Computed values

When fluorine substituting for selenium in a free-standing 2H Janus WSSe single layer is calculated with r2SCAN+rVV10 (remark: such values missed their lab check), the transition level above valence band (+1/0) is 0.86 eV, the transition level below conduction band (+1/0) is 0.99 eV, the transition level relative to the vacuum level (+1/0) is -4.81 eV, the transition level above valence band (0/-1) is 1.86 eV, the transition level below conduction band (0/-1) is -0.01 eV and the transition level relative to the vacuum level (0/-1) is -3.81 eV.
We ran G0W0 from r2SCAN + r2SCAN relaxation energies on a palladium atom occupying a magnesium lattice site (Pd$_{Mg}$) in magnesium oxide (remark: less sure for a partly filled d or f shell; the host's gap may be too narrow; a doubtful quasiparticle; not converged with the cell's size; not checked against measurements) and found that its transition level above valence band (-1/-2) is 6.90 eV.
When SH occupying one Se site in an unsupported 1T-phase PtSe$_{2}$ monolayer is calculated with rev-vdW-DF2 (remark: such values missed their lab check), the transition level above valence band (+1/0) is 0.67 eV, the transition level below conduction band (+1/0) is 0.63 eV, the transition level relative to the vacuum level (+1/0) is -5.19 eV, the transition level above valence band (0/-1) is 1.08 eV, the transition level below conduction band (0/-1) is 0.22 eV and the transition level relative to the vacuum level (0/-1) is -4.78 eV.
We ran G0W0 from r2SCAN + r2SCAN relaxation energies on tantalum in an interstitial position (Ta$_{i}$) in tetragonal zirconia (remark: a lower state may be missing; spin-orbit coupling matters here, and is left out; less sure for a partly filled d or f shell; the host's gap may be too narrow; not converged with the cell's size; not checked against measurements) and found that its transition level above valence band (+3/+1) is 3.67 eV.
We ran HSE06 on the nitrogen self-interstitial (N$_{i}$) in beta-silicon nitride (net spin 1 μB at charge 0 and 0 μB at charge -1, in a metastable form at charge 0) and found that its transition level above valence band (0/-1) is 1.84 eV and its transition level below conduction band (0/-1) is 3.93 eV.
When a lead atom occupying an aluminum lattice site (Pb$_{Al}$) in aluminum nitride is calculated with HSE06 (remark: spin-orbit coupling matters here, and is left out; a charge may not be stable; the host's gap may be too narrow; this method missed its lab check), the transition level above valence band (+1/0) is 3.48 eV, the transition level below conduction band (+1/0) is 2.12 eV, the transition level above valence band (0/-1) is 3.62 eV and the transition level below conduction band (0/-1) is 1.98 eV.
We ran G0W0 from r2SCAN + r2SCAN+rVV10 relaxation energies on a silicon atom occupying a tungsten lattice site (Si$_{W}$) in 2H-tungsten disulfide [P6$_{3}$/mmc, no. 194] (remark: not converged with the cell's size; not checked against measurements) and found that its transition level above valence band (-1/-2) is 0.92 eV.
When a vacancy of Zr in HfZrO4 [Pc] (net spin 0 μB at charge -2 and 1 μB at charge -3, in a metastable form at charge -2) is calculated with HISS (remark: one charge is never the lowest (negative U); this method missed its lab check), the transition level above valence band (-2/-3) is 2.25 eV and the transition level below conduction band (-2/-3) is 4.25 eV.
When an iridium atom occupying a zinc lattice site (Ir$_{Zn}$) in indium gallium zinc oxide [R3m, no. 160] is calculated with r2SCAN with HSE06 band edges (remark: spin-orbit coupling matters here, and is left out; less sure for a partly filled d or f shell; an unsure finite-size correction; the host's gap may be too narrow), the transition level above valence band (+3/+2) is 1.34 eV and the transition level below conduction band (+3/+2) is 1.69 eV.
When a palladium atom occupying an yttrium lattice site (Pd$_{Y}$) in bixbyite yttrium oxide (on the 8a site with 6 O neighbours at a mean 2.28 Å) is calculated with HSE06 (remark: less sure for a partly filled d or f shell; the host's gap may be too narrow), the transition level above valence band (+1/0) is 2.20 eV, the transition level below conduction band (+1/0) is 3.46 eV, the transition level above valence band (0/-1) is 2.47 eV, the transition level below conduction band (0/-1) is 3.19 eV, the transition level above valence band (-1/-2) is 3.76 eV and the transition level below conduction band (-1/-2) is 1.90 eV.
When copper in an interstitial position (Cu$_{i}$) in PZT 50/50 [R3m, no. 160] is calculated with r2SCAN with HSE06 band edges (remark: a lower state may be missing; a charge may not be stable; less sure for a partly filled d or f shell; the host's gap is unsure), the transition level above valence band (+1/-1) is 3.58 eV and the transition level below conduction band (+1/-1) is 0.30 eV.
When an arsenic–nitrogen defect pair (As$_{C}$–N$_{C}$) in cubic diamond (carbon) (in its lowest form at each charge) is calculated with DD-r2SCAN, the transition level above valence band (+1/0) is 3.15 eV, the pressure coefficient of the transition level's height above the valence band (+1/0) is 0 meV/GPa and the pressure coefficient of the transition level's depth below the conduction band (+1/0) is 6 meV/GPa.